Compound	Symmetry	Case	Method	Result
tetragonal LiSc2Zn4Al	No. 123	(312) surface	PBEsol	vacuum work function 3.71 eV
tetragonal TiOsIr2	No. 123	(221) surface	r2SCAN	specific surface energy 2.89 J m⁻²
monoclinic SrIF5	No. 8	(11-1) surface	r2SCAN	specific surface energy 0.33 J m⁻²
orthorhombic KTlTi2V2O10	No. 33	temperature: 300	Boltzmann equation in r2SCAN+U	mean relative phonon linewidth at 300 K (r2SCAN+U) 4.4 %; r2SCAN+U coherence fraction κ_C/(κ_P + κ_C) at 300 K 65 %
orthorhombic Na2ZnF4	No. 55	(111) surface	r2SCAN	specific surface energy 0.50 J m⁻²
trigonal KLiZn2As2	No. 164	wavelength: 630, thickness: 600, diameter: 10, bias: 0.5, gap: HSE06, bands: semilocal	AMSET (on r2SCAN's bands)	μ_e in the photodiode 347.3 cm²/Vs; hole mobility in the photodiode 83.3 cm²/Vs
rhombohedral Ag2Te5	No. 166	-	vdW-DF-cx	atomic volume 26.7 Å^3/atom
MnCo3	P63/mmc	-	r2SCAN	density 8.34 g/cc; decomposition energy ΔE_d (compound minus competing phases) 208 meV atom⁻¹; crystal binding energy relative to isolated atoms 4.27 eV/atom; total DOS at the Fermi energy 0.87 per eV per atom
hexagonal LuAgMgTe3	No. 186	temperature: 600, bands: hse06, carriers: electrons, doping: 19	strained cells' stresses (r2SCAN)	input longitudinal modulus for the AMSET calculation 64 GPa
hexagonal Fe3ZnSn2	No. 191	-	PBEsol	phonon-limited resistivity along the most conductive direction at 300 K 30.95 μΩ cm; absolute value of the average spin polarisation of the phonon-limited current 0.00 %; phonon-limited current spin polarization P, maximized over direction 0.00 %
rhombohedral PbTa2O6	No. 166	(10-14) surface	r2SCAN	specific surface energy 1.00 J m⁻²
monoclinic Li2Nb4O11	No. 9	-	HSE06	atomic volume 12.1 Å^3/atom
hexagonal Cs2Ge4O9	No. 176	-	r2SCANh	atomic volume 14.9 Å^3/atom
monoclinic Ba3Al6Ge2O16	No. 5	-	r2SCAN	total magnetic moment per atom 0.00 μB/atom
orthorhombic TaNbNi6	No. 25	(012) surface, no spin	r2SCAN	specific surface energy 2.64 J m⁻²
hexagonal LuHfPbC	No. 186	-	PBEsol	total magnetic moment per atom 0.00 μB/atom